Calculated properties

the metathesis reaction ReF6 + AlCl3 → ReClF5 + AlCl2F in the gas phase was studied in ωB97M-V//ωB97X-D3(BJ) (remark: not checked against measurements; strong spin-orbit coupling is left out), where its transition-state enthalpy at 298 K relative to the separated reactants, doublet path, step 1 of 2 equals -7.9 kJ/mol.

Within RPBE//r2SCAN+rVV10, the etch step F2(g) → 2 F (together on a further Si), with the surface's Si-Si and Si-H parted, and Si-H formed (the first reaction of F2 near the Si-Si dimer bond of (*Si)2(*SiH)SiF) on Si(100)-(2×1), with one H on each dimer atom (1.18 nm² cell) (remark: r2SCAN+rVV10 missed its lab check on barriers; another bond may react more easily; other bonds change too; the saddle may be that of another motion) is found to have an Eb,rev of 6.66 eV.

Within PBEsol ΔSCF on r2SCAN+rVV10 geometries, a Cl atom (bonded to Si, and to Ti of the surface; accepting an H bond from O; one of 2 alike) of intact adsorbed Si(nPr)Cl3 on (001)-oriented anatase TiO2 after surface hydroxylation (4.7 × 10¹⁴ terminal OH groups/cm²) (at a coverage of 0.78/nm²) (remark: not checked against measurements; the real surface's full reconstruction is left out) is found to have a core-level Cl 2p3/2 binding-energy shift relative to Cl bonded to Si in gaseous Si(nPr)Cl3 of -1.70 eV.

A Nb dopant on a Mg site in rock salt MgO (charge +1, spin 1, about D4h symmetry, nucleus: O with 6 Mg at 2.08 to 2.11 Å, 4.7 Å from the atom with the most spin, mean of 8 alike) was studied in DD-PBE0 on HSE06 geometries, where its ¹⁷O Fermi contact term equals -0.38 MHz, its axial component of the ¹⁷O hyperfine tensor, (A∥ − A_iso)/2 equals -0.15 MHz, its ¹⁷O quadrupole coupling constant equals -0.05 MHz and its net spin within the atom's Voronoi cell equals 0.001 electrons.

a Pca2_1 HfO2 (111) slab in vacuum (6 cation layers) (1×2 slab, polar direction c, coverage of 2 OH⁻ (positive face) and 2 H⁺ (negative face) per 90 Å² cell, 1 substitutional Si per cell on the Hf sublattice in the negative face's first cation plane) was studied in r2SCAN+rVV10 (remark: not checked against measurements), where its Si solution energy E_sol (α-cristobalite as source, monoclinic HfO2 as by-product) equals 0.767 eV per Si.

Within HSE, interstitial Ir in monoclinic HfO2 (P21/c, no. 14) (charge +2, spin 1/2, about Ci symmetry, nucleus: Hf with 7 O at 2.04 to 2.23 Å, 7.03 Å from the atom with the most spin, mean of 2 alike) (remark: hardly checked against measurements for such a metal; the isotropic part lacks core polarization) is found to have a ¹⁷⁷Hf isotropic hyperfine parameter a_iso of 2.06 MHz and a dipolar ¹⁷⁷Hf hyperfine coupling constant T (A∥ = a_iso + 2T) of 0.11 MHz.

Within GGA-PBEsol, substitutional Nb on the Ag site at the 1/2⟨110⟩ edge dislocation in Ag (Fm-3m, no. 225) (b = 1/2⟨110⟩, line direction ⟨112⟩, slip plane (111), defect spacing of 9.9 Å along the line) (remark: the same calculation in r2SCAN missed its lab check; only the best place tried, as it's hardly bound or is repelled) is found to have an Eb to the dislocation, positive if attractive of -0.02 eV.

nickel at a Σ5 (001) twist grain boundary in face-centered cubic rhodium (on Rh sites, solute coverage 2.77 atoms/nm²) was studied in LDA + Landauer transport (remark: the same calculation in r2SCAN missed its lab check on pure metals' clean boundaries; what a magnetic solute adds depends strongly on the functional; the functionals differ on the solute's moment; may not be converged; its magnetic state is unsure), where its change in specific resistance relative to the clean grain boundary equals 0.042 fΩ m², its resistance-area product equals 0.462 fΩ m², its mean reflection coefficient for electrons equals 52.2 % and its Landauer conductance per unit area equals 1.131 ×10¹⁵ S/m².

Within LDA, polar o-ZrO2 with 12.5% of the cations replaced by Ti ((111) film, 0% biaxial strain, Zr28Ti4O64 SQS cell, homogeneous polarization switching via Pbcm with O crossing the cation planes) (remark: the same calculation in r2SCAN+rVV10 missed its lab check; real films switch at far lower fields) is found to have a forward intrinsic coercive field (maximum-slope estimate from the switching path) of 13.0 MV/cm and an intrinsic coercive field for backward switching, from the steepest slope of the energy path of 13.4 MV/cm.

The reaction Ga* + Cl* + HBr(g) → GaBr* + HCl(g) at a top Ga atom (originally bonded to 3 N and 2 Cl) on GaN(0001) with three Cl for every four top Ga atoms (lateral cell area of 1.05 nm²) was studied in HSE06-D3(BJ)//r2SCAN+rVV10 (remark: not checked against measurements; the polar slab has an unscreened field), where its ligand uptake energy (negative = exothermic) equals -0.20 eV.

Within B3LYP-D4/C-PCM with no outer waters, [V(C3H2O4)(H2O)4]⁺(aq) (octahedral, triplet, ligand bound by 2 carboxyl O; ligand, in any protonation state: malonate) is found to have an O–H bond length for the most positively charged H of 0.972 angstrom, a ZPE correction of 402.8 kJ/mol and a vanadium coordination number (CN) of 6.

Within rev-vdW-DF2, the reaction N2H4* → 2 NH2* on Ru(0001) precovered with 1.3 dmpd per nm² (1.59 nm² cell, dmpd: 2,4-dimethylpentadienyl) is found to have a N–N distance at the transition state (breaking bond) of 1.85 angstrom, a magnitude of the imaginary frequency at the transition state in the rigid-slab approximation of 421 cm^-1, a total net Bader charge of the adsorbed species in the TS geometry of -0.14 e and a ZPE correction to the forward barrier of -0.10 eV.

Within HSE06 on r2SCAN geometries, P on N's site at the threading screw (c-type) dislocation in AlN (P63mc) (Burgers vector [0001], line along [0001], lowest core structure found, one defect per 10.0 Å of line) (remark: the same calculation in r2SCAN missed its lab check in Si; the core shifts or is rebuilt, so it depends on the defects' spacing) is found to have a segregation energy to the dislocation for charge state 0, sign chosen so that positive means attraction of 4.44 eV.

Within B3LYP-D4/C-PCM, TS2 of In-As bond cleavage in the InAs model cluster In(OH)2(H2O)-AsH2 under aqueous acid hydrolysis with H3O⁺ (6 further explicit waters, etchant at 1 mol/L, hydrolysis; at this point: In-As breaks) (remark: the vibrations don't confirm a saddle) is found to have a d(In–As) for the bond to the leaving group of 3.297 angstrom and an abs(ν_imag) of 27 cm^-1.

N-terminated ε-TaN(10-11) with subsurface interstitial H (areal hydrogen concentration 1.2 nm⁻², lowest-energy configuration with the atom 2.15–4.3 Å below the surface) was studied in rev-vdW-DF2 (remark: this method missed its lab check on pure metals), where its reaction energy ΔE for 1/2 H2(g) → absorbed H (ΔE < 0 exothermic) equals 0.55 eV and its energy with respect to surface-adsorbed H equals 1.50 eV.

An O atom (bonded to 2 Ga; 3.69 Å from the defect) at an O vacancy holding one H (charge +1; as H on metal; the missing O was bonded to 3 Ga; nearest metals Ga at 1.8 Å, Ga at 2.3 Å, Ga at 3.1 Å, Zn at 3.1 Å and Ga at 3.5 Å) in amorphous Ga-Zn mixed oxide with a molar Ga-to-Zn ratio of 5:1 was studied in LAK on r2SCAN geometries (remark: such values missed their lab check; a learned potential made the glass), where its C_Q (e²qQ/h) of ¹⁷O equals -5.10 MHz.

Within HSE06 on r2SCAN geometries, an O atom (bonded to 3 In; 3.00 Å from the defect) at an O vacancy (charge +2; the missing O was bonded to 4 In; nearest metals In at 2.4 Å, In at 2.4 Å, In at 2.6 Å, In at 2.7 Å and In at 3.6 Å) in amorphous In-Zn mixed oxide with a molar In-to-Zn ratio of 5:1 (remark: such values missed their lab check; a learned potential made the glass) is found to have a C_Q (e²qQ/h) of ¹⁷O of 4.40 MHz.

Within HSE, the As–P complex (As_Ge–P_Ge) in diamond-cubic Ge (overall spin moment 1 μB when the defect charge is +1, 0 μB when it is 0, metastable arrangement when it is 0) (remark: the pair isn't bound at some charges) is found to have a ΔQ (+1/0) of 2.52 amu^½ Å and a maximum displacement of any atom between the q = +1 and q = 0 geometries of 0.25 angstrom.

Within r²SCAN, the C–C complex (C_As–C_As) in cubic BAs (F-43m, no. 216) (charge 0, Cs symmetry, atom: the defect's C with the shorter distance to its nearest B, with 4 B as neighbours) (remark: the structure may be metastable in r2SCAN; a nearby empty level may soften the modes too much; further local modes may be missing) is found to have an on-site force constant along the stiffest axis (all other atoms fixed) of 26.1 eV/Å², a middle eigenvalue of the on-site force-constant matrix with all other atoms held fixed of 18.0 eV/Å² and a self-force constant along the softest principal axis with the rest of the lattice frozen of 11.4 eV/Å².

A C atom (bonded to 3 H and N; one of 2 alike) of intact adsorbed HNMe2 on bare β-Si3N4(10-10) (coverage 0.76 per nm²) was studied in PBEsol ΔSCF on r2SCAN+rVV10 geometries (remark: its lab check passed, but had no case like this; a bond of the surface opens), where its C 1s BE (vs. E_vac of the adsorbate-free surface, one-point calibration to experiment) equals 292.68 eV.

Within r²SCAN, Al-substituting Zr at the [001] symmetric tilt Σ5 (310) grain boundary in CsCl-type RhAl (one solute per 0.84 nm² of GB, occupying the most loosely packed Al site) (remark: not checked against measurements) is found to have a ΔE_seg from a substitutional site in bulk RhAl (negative = attractive) of -1.20 eV.

zincblende Zn0.67Mg0.33O with 4.17% Si and 4.17% charge-compensating vacancies on the cation sublattice (fully relaxed Zn28Mg16Si2O48 supercell, one special quasi-random structure) was studied in r2SCAN+rVV10 (remark: not checked against measurements), where its E − Ewz equals 43.6 meV per formula unit.

Pd diffusion via vacancies in MoC (P-6m2, no. 187) (substitutional on the C site, paired with a C vacancy, chemical potentials limited by the elemental phases or spontaneous vacancy formation, competing compounds neglected) was studied in PBEsol on r2SCAN geometries (remark: the same calculation in r2SCAN missed its lab check; an upper bound; diffusion in real samples may be far faster), where its activation energy of diffusion with equilibrium vacancies, Mo-rich equals 3.76 eV and its activation energy of diffusion with equilibrium vacancies, C-rich equals 4.21 eV.

decomposition of adsorbed SiH(CH3)3 to adsorbed SiH(CH3)2 and adsorbed CH3 on Mo(110) with 10.7 preadsorbed O atoms per nm² (simulation cell of 1.12 nm² in the surface plane) was studied in harmonic transition-state theory on r2SCAN+rVV10//rev-vdW-DF2 (remark: the same calculation in rev-vdW-DF2 missed its lab check on clean surfaces' barriers; the layer has a lower arrangement that the search missed; a lower path, on which other bonds change too, may exist; may be too fast, as any rise to the separated fragments isn't counted; further bonds break past the saddle), where its log10 of the forward rate constant in s⁻¹ at 200 °C equals -6.9, its log10 of the forward rate constant in s⁻¹ at 300 °C equals -3.7, its log10 of the forward rate constant in s⁻¹ at 400 °C equals -1.4 and its log₁₀ of the reaction probability per gas-surface collision at 300 °C, without blocking by the layer equals -9.0.